DFT results

[WC] Ba2ZrTiO6 [Fm-3m], started as R3m: energy per atom referenced to the Fm-3m structure = 0.00 meV atom⁻¹
[GFN1-xTB (tight binding)] tetragonal ZrS2 [I41/amd] (remark: doubtful: it relaxed to a cell whose proportions differ from the given one's by over 8%): energy per atom referenced to the Fm-3m structure = -47.49 meV atom⁻¹
[rigid-ion Morse (force field)] orthorhombic BaSrZr2O6 [Amm2] (remark: doubtful): energy per atom referenced to the Fm-3m structure = -1.76 meV atom⁻¹
[PET-OMAD-S (machine-learned potential)] anticotunnite Rb2S: energy per atom referenced to the Fm-3m structure = 18.79 meV atom⁻¹